r2SCAN on r2SCAN+rVV10 geometries predicts that a surface Si atom (bonded to 3 Si, and to C of the adsorbate; 0.2 Å below the adsorbate-free surface's top heavy atom) beside reacted GaMe3 (split into C2H6Ga (on Si) and CH3 (on Si)) on bare Si(100) slab with p(2×2) dimer buckling (adsorbed at an areal density of 0.85/nm²) (remark: other products may be lower) has a Bader atomic charge q(Si) in the electronic ground state of 0.79 e and a net Bader charge of the core-ionized silicon atom, core-hole charge included of -0.63 e. r²SCAN predicts that the Ga_{Si}–C_{Si} pair in α-quartz O2Si [P3_221] (in the q = -1 charge state) has a Bader charge on a single Si atom at 3.9 Å from the defect centre of 3.25 e, a Bader charge on a single O atom at 4.2 Å from the defect centre of -1.63 e and a Bader charge on a single Si atom at 4.4 Å from the defect centre of 3.24 e. r²SCAN predicts that the C_{Si} defect in beta-N4Si3 (charge -2, atom: Si with 4 N at 1.72 to 1.90 Å and 1 C at 1.94 Å, 1.9 Å from the defect) has a ground-state q_Bader(Si) of 3.06 e and a shift in the QTAIM atomic charge of Si from its value in the defect-free crystal of -0.02 e.